Computed values

Cu9Mn3Tb2P7 (P-6, hexagonal) by DFT (r2SCAN) → Re εr at 633 nm wavelength 10, imaginary part of the relative permittivity at 633 nm 21